Computed values

Calculations on HfRhGe [P-62m] with the bands' velocities (r2SCAN, with PBEsol's spin-orbit correction) yield a r2SCAN plasma frequency of 2.83 eV.
Calculations on the (40-1) surface of Ge2AsTe4 [C2/m] with r2SCAN+rVV10 yield a work function of 4.7 eV.
With r²SCAN, we obtain for Al2CoHf(1 3 0) surface [#63] (NM calculation) a surface energy σ of 2.1 J/m^2.
Calculations on Sr3(BO3)As [P63/mmc] (temperature: 300, mass of: Sr, mass: 137.3) with Boltzmann equation in r2SCAN, with Sr's mass set to 137.3 yield an orientation-averaged phonon thermal conductivity at 300 K from the Boltzmann transport equation using r²SCAN and a modified mass for one element of 2.62 W/(m·K), a largest eigenvalue of κ_lat (r2SCAN, phonon BTE, T = 300 K, one element's mass altered) of 2.75 W/(m·K), a lattice thermal conductivity along the least conductive direction at 300 K (BTE, r2SCAN, one element's atomic mass modified) of 2.37 W/(m·K), a lattice thermal conductivity anisotropy κ_max/κ_min at 300 K with one element's mass changed (BTE, r2SCAN) of 1.16, a direction-averaged κL at 300 K without isotope scattering (r2SCAN phonon BTE, modified atomic mass for one element) of 2.71 W/(m·K) and a r²SCAN BTE mode-averaged phonon linewidth normalized by frequency at 300 K with mass substitution on one element of 2.33 %.
Calculations on α-V2Cu3O8 with r2SCAN+U with independent particles and r2SCAN+U's gap yield a polarization anisotropy of the absorption onset of 0.41 eV, an ε∞ (IPA) of 5.49, an absorption coefficient at 589 nm of 2.62 per μm and a maximum theoretical power conversion efficiency (PCE) of a solar absorber layer 50 nm thick of 11.2 %.
With an optimally tuned hybrid (PBE-based), we obtain for Sn2Te5 [#12] a tuned amount of Fock exchange in the short range of 18.1 % and a second central moment of the Wannier function used in the tuning procedure of 4.89 Å².
Calculations on ScCuKTe3 [#63] with r²SCAN yield a net spin moment of 0.0 μB/atom.
Calculations on CuAl2-type NiTa2 (spin-orbit: if heavy) with the Boltzmann equation for a metal (r2SCAN, scaled by Ziman's formula, with PBEsol's spin-orbit correction) yield an electrical resistivity due to phonon scattering at 77 K in the Ziman approximation, using r2SCAN with any correction for spin-orbit interaction of 8.07 μΩ·cm.
With HSE, we obtain for InCdAgS3 [#8] a calculated smallest direct band-gap energy Eg,dir of 1.25 eV, a mass density of 4.76 g/cm3 and an energy above the convex hull of competing phases of 16 meV per atom.
Calculations on BiLa3O7 [#63] (temperature: 300) with Boltzmann equation in the hybrid HSE06 yield an average lattice thermal conductivity at 300 K from the Boltzmann transport equation (HSE06) of 2.40 W/(m·K), a HSE06 Boltzmann-transport lattice thermal conductivity κl along the poorest-conducting direction at 300 K of 1.84 W/(m·K), a highest-to-lowest directional ratio of lattice thermal conductivity κl at 300 K obtained by solving the BTE with HSE06 of 1.72, a mean relative phonon linewidth at 300 K (BTE, HSE06) of 5.82 % and a fractional contribution of the wave-like channel to κph at T = 300 K (BTE, HSE06 force constants) of 21.08 %.
Calculations on Li4Mn3O8 [C2/m] with r2SCAN+U (remark: the magnetic order is undecided) yield a site magnetic moment (max.) of 2.62 μB, a volume magnetization μ0M of 0.79 T and a min(E_non-FM) − EFM of 0.0 meV per magnetic atom.
Calculations on double perovskite AlSr2SbO6 with r²SCAN yield a calculated Kane energy at the minimum direct band gap of 0.00 eV.
With r²SCAN, we obtain for TaZr2C2 [#15] a bulk modulus B of 190 GPa.
Calculations on Cr2O7P [#4] with r2SCAN+U (remark: without scattering by spins) yield a r2SCAN+U phonon thermal conductivity in the a direction at 300 K from Boltzmann transport theory of 3.04 W/(m·K), a lattice thermal conductivity along the b axis at 300 K (BTE, r2SCAN+U) of 1.95 W/(m·K), a r²SCAN+U Boltzmann transport lattice thermal conductivity κ_lat along [001] at 300 K of 3.12 W/(m·K), a lattice thermal conductivity along the most conductive direction at 300 K (BTE, r2SCAN+U) of 3.68 W/(m·K) and a r2SCAN+U BTE mean phonon thermal conductivity at 300 K neglecting phonon-isotope scattering of 2.55 W/(m·K).
With r²SCAN, we obtain for CoSmSi [#129] a volume of 18 A^3/atom.
With r2SCAN+rVV10, for the best-conducting or the mean polarisation, we obtain for PdNiSi2 [#26] (remark: above a zero of ε1 at 1.45 eV that is too damped to count) a lowest plasmon excitation energy (polarization-averaged or polarized along the best-conducting direction) of 20.02 eV.